formula  system  functional  remark  Zn 2p BE shift vs. mean Zn BE of the defect-free film [eV]
a-InGaZnO4 obtained at a quenching rate of 3 K ps⁻¹  Zn atom (neighbours O at 2.03, 2.06, 2.09, 2.10 and 2.18 Å; nearest metal Zn at 2.82 Å), defect-free, quenched sample 8  LAK ΔSCF on r2SCAN geometries  not checked against measurements; a learned potential made the glass  -0.23